DFT results

* Mn2IrAl2B2 (Cmmm), on the lattice of Mn2CoAl2B2: r²SCAN magnetic moment 0.2 μB/atom
* CaMnWO6 (P312): GGA-PBEsol magnetic moment 0.3 μB/atom
* Cr2VNb2N5 (P-1), C2/m order: HISS magnetic moment 0.6 μB/atom
* Al7Mn3 (P3m1): r²SCAN magnetic moment 1.0 μB/atom
* CdRhCo2C (P4/mmm): PBEsol+SOC magnetic moment 0.2 μB/atom
* Pt3Ni (P4/mmm), +1.6% uniaxial strain along [001], other dimensions held: vdW-DF-C09 magnetic moment 0.3 μB/atom
* TiCo2Sn (P4/mmm), -1% biaxial strain in the (001) plane: DFT-LDA magnetic moment 0.3 μB/atom; vs experimental value: unstrained TiCo2Sn (full Heusler, Fm-3m): saturation moment per atom = 0.49 μB
* Sc2MnRh3 (P-3m1): r²SCAN magnetic moment 0.8 μB/atom
* Cr5Fe3 (Cmmm): DFT-LDA magnetic moment 0.7 μB/atom
* Ca2NiO3F (P4/nmm): r²SCAN magnetic moment 0.1 μB/atom
* CuMnO2 (P-1), -0.5% uniaxial strain along [100]: PBEsol+U magnetic moment 0.0 μB/atom
* FeCo4Pd8 (C2/m), at 8 GPa: r²SCAN magnetic moment 1.1 μB/atom